Computed values

Q: What does r²SCAN+rVV10 give for GaC (space group No. 14)?
A: The formation enthalpy is 0.05 eV atom⁻¹.